Computed values

Zr2RhNi6 in C2/m
functional: LDA
DOS within ~0.2 eV of EF: 1.000 states/eV per atom

YTa2N4 in Cmcm, oxygen atom occupying a nitrogen lattice site (next to 3 Ta and 2 Y), 1 out of 24
functional: r²SCAN
cell parameter a: 3.122 Å
lattice parameter b: 10.16 Å
c lattice constant: 10.32 Å
average distance from the dopant site to its 5 nearest neighbors: 2.316 Å
change in average atomic volume: 0.115 %

Cs2NbBr2I4 in I4/mmm, tantalum atom occupying a niobium lattice site, 1 out of 4
functional: PBEsol
substitution energy E_sub: 0.11 eV

NaInTiF6 in P312, Cl substituting for F, 1 in 18
functional: r²SCAN
substitution energy E_sub: 2.18 eV

Ta3Nb2CN4 in P3m1, neutral vacancy on the nitrogen sublattice (site 4 of 4), supercell of 40 atoms
functional: r²SCAN
DOS within ~0.4 eV of EF: 0.250 states/eV per atom

Mg2IrAl3 in P6_3/mmc, (10-10)-oriented surface, 13.6 Å thick film
functional: PBEsol
DOS within ~0.2 eV of EF: 0.405 states/eV per atom

CaNi2Ga2 in I4/mmm, (100)-oriented surface, 4.1 Å thick film
functional: HSE06
remark: doubtful: it includes the strain energy of another functional's geometry
surface formation energy: 1.11 J m⁻²

Ti2Fe3Pt4 in C2/m, (001) surface, 7.7 Å film
functional: EAM (force field)
surface formation energy: 2.47 J m⁻²

Ba2GaSnP in P-1, neutral hydrogen interstitial defect, 30-atom supercell, referenced to the pure elements
functional: PET-OMat-S (machine-learned potential)
defect formation enthalpy ΔHf: 0.15 eV

Nb3Al2C in P4_132, selenium atom occupying a carbon lattice site, 1 out of 4
functional: r²SCAN+rVV10
remark: doubtful: it includes the strain energy of another functional's geometry
substitution energy E_sub: 1.57 eV

MgNiIn in Pnma, (010) surface, 8.6 Å film
functional: PBEsol
surface formation energy: 1.10 J m⁻²

Sr3Fe2SnO9 in P-3
functional: PBEsol
DOS within ~0.4 eV of EF: 0.252 states/eV per atom
spin polarisation in the vicinity of the Fermi level: -20.27 %
maximum local spin moment: 2.855 Bohr magnetons

CGe3 in Pmmn
functional: BEEF-vdW
computed bandgap energy: 0.00 eV

NbW3 in P4_2/mmc, neutral vacancy on the tungsten sublattice (12-fold site), 32-atom host supercell, Nb-rich regime
functional: BEEF-vdW
remark: doubtful: it includes the strain energy of another functional's geometry
defect formation enthalpy ΔHf: 3.65 eV

TiNb3Al8 in Cm
functional: PBEsol
DOS within ~0.4 eV of EF: 0.443 states/eV per atom
TiAl2–NbAl2 mixing energy (Cmmm endmembers as reference): -3.269 meV atom⁻¹

ordered Ga0.375Al0.625As in Pmm2, neutral vacancy on the arsenic sublattice (site 5 of 6), supercell of 64 atoms
functional: LDA
computed largest energy gap near the Fermi level: 0.770 eV
computed gap between the highest occupied and lowest unoccupied levels: 0.000 eV

MgSc2Au4Al in R-3m, tin atom occupying a magnesium lattice site, 1 out of 4
functional: r²SCAN+D3(BJ)-ATM
remark: doubtful: it includes the strain energy of another functional's geometry
substitution energy E_sub: 0.52 eV

ZrNiAl in P-62m
functional: r²SCAN
formation energy from the elements: -0.69 eV atom⁻¹

CaRuGa2 in Pnma
functional: PET-OMAD-S (machine-learned potential)
mean atomic volume: 18.4 Å³/atom

Ti4CuAl3 in R3m, (11-20)-oriented surface, 4.3 Å thick film
functional: r²SCAN
mean distance to the closest neighbouring atom: 2.576 Å
slab thickness between the outermost nuclei: 2.775 Å
minimum atomic pair distance r_min: 2.303 Å

Ge7C in R3m, neutral vacancy on the germanium sublattice (site 1 of 3), -1.6% biaxial (111) strain, 32-atom supercell, Ge-rich conditions
functional: PBEsol
defect formation enthalpy ΔHf: 1.39 eV

Ta5Ga2C3 in R-3m, Cl substituting for C (site 2 of 2), 16.7% Cl
functional: LDA
DOS within ~0.4 eV of EF: 0.372 states/eV per atom

V5Cr4Zn in P4/mmm
functional: HSE12s
computed bandgap energy: 0.00 eV

Hg2Mg2BeSe3Te2 in Cm
functional: r²SCAN
mean atomic volume: 27.9 Å³/atom